Simulation summary

compound & symmetry & method & remark & result \\
\hline
C$_{10}$H$_{18}$O$_7$ & P2$_1$, monoclinic & hybrid DFT (HSE06) & - & calculated E$_{gap}$ 6.63 eV \\
Ga$_2$NiFe & P4/mmm, tetragonal & DFT (r2SCAN) & - & mean atomic volume 12.2 Å3/atom \\
Hf3Zr9O4 & R32 & DFT (r2SCAN) & - & shear modulus 70.3 GPa; elastic modulus 182 GPa; Poisson's coefficient ν 0.29; theoretical density 8.30 g/cm^3; B 145 GPa; universal anisotropy index A^U 0.33 \\
Rb4PoO4 & P-1 & DFT (r2SCAN) & - & mean Bader charge on rubidium atoms 0.82 e; mean Bader charge on polonium atoms 2.02 e; mean Bader charge on oxygen atoms -1.32 e \\
TiFeLaSrO$_6$ & F-43m, cubic & r2SCAN+U & - & nearest-neighbour bond length d(Ti–O) 1.94 Å; nearest-neighbour bond length d(Fe–O) 1.98 Å; nearest-neighbour bond length d(La–O) 2.77 Å; nearest-neighbour bond length d(Sr–O) 2.77 Å \\
NiZrMg$_2$ & P4mm, tetragonal & DFT (r2SCAN) & - & mean Bader charge on magnesium atoms 0.97 e; mean Bader charge on zirconium atoms 0.14 e; mean Bader charge on nickel atoms -2.08 e \\
IrRhW & P2$_1$/m, monoclinic & DFT (r2SCAN) & - & formation energy from the elements -0.27 eV per atom \\
CrKGeS$_3$ & P2$_1$/m, monoclinic & r2SCAN shifted to the HSE06 gap & - & calculated absorption edge offset above E$_g$ 0.29 eV; optical absorption edge at 10 μm⁻¹ (direct transitions only) 2.62 eV; direct-transition absorption coefficient α(589 nm) 8.6 per μm; ideal solar cell efficiency η (thickness L = 0.5 μm, direct absorption) 23.4 % \\
Hf5AlPb2 & I4/mcm & DFT (r2SCAN) & - & real part of the dielectric function at 633 nm 1.9; imaginary part of the dielectric function at 633 nm 16 \\
AuNa$_2$As & Cmcm, orthorhombic & DFT (r2SCAN) & - & m*$_h$,∥c 0.12 mₑ; b-axis hole mass m$_h$,b 1.3 mₑ; m*$_h$,a 4.5 mₑ \\
Ac$_2$GeAt$_2$ & R-3m, rhombohedral & r2SCAN+rVV10 shifted to the HSE06 gap & - & refractive index perpendicular to the c axis at 589 nm 2.19; n (E ∥ c, λ = 589 nm) 3.05 \\
PtNiBa$_2$ & R3m, rhombohedral & r2SCAN+rVV10 & - & imaginary part of the dielectric constant due to interband transitions at 0.5 eV 31; imaginary part of the dielectric constant due to interband transitions at 0.75 eV 20; imaginary part of the dielectric constant due to interband transitions at 1 eV 16; imaginary part of the dielectric constant due to interband transitions at 1.25 eV 17; imaginary part of the dielectric constant due to interband transitions at 1.5 eV 15; imaginary part of the dielectric constant due to interband transitions at 2 eV 12 \\
P2Se7 & P-1 & r2SCAN+rVV10 & - & mean Bader charge on phosphorus atoms 0.48 e; mean Bader charge on selenium atoms -0.14 e \\
NbSeSBr2 & #2 & r2SCAN+rVV10 & - & hole density-of-states effective mass 4.0 mₑ; effective density of states in the valence band at room temperature 2e+20 cm^-3; energy separation between the two highest valence bands 0.79 eV \\
ReMg$_2$Li$_3$O$_6$ & C2/m, monoclinic & r2SCAN shifted to the HSE06 gap & - & optical absorption edge at 10 μm⁻¹ (direct transitions only) 1.82 eV; ideal solar cell efficiency η (thickness L = 0.5 μm, direct absorption) 14.6 % \\
GaCoMg$_2$ & P6$_3$/mmc, hexagonal & DFT (r2SCAN) & metallic, and in good metals electrons carry most of the heat & K/G 1.72; v$_l$ 5.29 km s⁻¹; transverse speed of sound 3.03 km s⁻¹; average speed of sound 3.37 km s⁻¹; T$_D$ 392 K; glass limit of κ$_{lat}$ 0.97 W/m·K \\
Nb$_4$C$_2$AsS & P-6m2, hexagonal & DFT (r2SCAN) & - & calculated E$_{gap}$ 0.00 eV \\
ThTlF$_5$ & P2$_1$/c, monoclinic & r2SCAN shifted to the HSE06 gap & - & n (λ = 589 nm, E at 18° to c) 1.74; refractive index at 589 nm for light polarized at 46° to a 1.74; b-axis refractive index at 589 nm 1.75 \\
ZnCu$_4$Sc$_5$ & P4/mmm, tetragonal & DFT (r2SCAN) & - & mean atomic volume 17.3 Å3/atom \\
Ga2Te3 & I41md & r2SCAN+rVV10 & - & elastic constant C$_{11}$ 56.2 GPa; elastic constant C$_{12}$ 12.2 GPa; elastic constant C$_{13}$ 7.9 GPa; elastic constant C$_{33}$ 33.8 GPa; elastic constant C$_{44}$ 16.0 GPa; elastic constant C$_{66}$ 4.8 GPa \\
CsLiNbCl6 & P-31c & r2SCAN+rVV10 & - & mean Bader charge on cesium atoms 0.90 e; mean Bader charge on lithium atoms 0.91 e; mean Bader charge on niobium atoms 2.22 e; mean Bader charge on chlorine atoms -0.67 e \\
Cd$_2$GeTe$_4$ & I-4, tetragonal & r2SCAN+rVV10 & - & effective mass of conduction electrons within the a–b plane 0.17 mₑ; electron effective mass along [001] 0.20 mₑ \\
Al$_4$AuAg$_3$Ca$_2$ & P-4m2, tetragonal & DFT (r2SCAN) & - & elastic constant C$_{11}$ 107 GPa; elastic constant C$_{12}$ 39.5 GPa; elastic constant C$_{13}$ 66.0 GPa; elastic constant C$_{33}$ 102 GPa; elastic constant C$_{44}$ 28.5 GPa; elastic constant C$_{66}$ 24.5 GPa \\
AlAg$_2$GeSe$_4$ & I-4, tetragonal & r2SCAN+rVV10 & - & per-atom electron population of the occupied Se(4p) states 4.6; mean energy of the filled selenium 4p states measured from the Fermi level -3.86 eV \\